Calculated properties

Task: estimate the DFT-PBEsol result for monoclinic AlAuS2 (space group C2/c, #15) (-0.75% (001) biaxial strain).
Answer: volume 18.4 Å3/atom

Task: estimate the DFT (LDA) result for D022 vanadium trialuminide (-0.8% [100] uniaxial strain).
Answer: volume 14.0 Å3/atom

Task: estimate the DFT-PBEsol result for Mg2LaGdSc4Pt4 (space group C2/m).
Answer: formation energy -0.86 eV per atom

Q: What does rVV10 give for ZrRuCl6 (space group P31m)?
A: The formation energy is -1.47 eV per atom.